AgCdInS3 [Cm] / the study of doping limits (r2SCAN, against HSE06's band edges) / n-type doping limit below the conduction band minimum: -0.03 eV / p-type Fermi level limit above E_v: 0.33 eV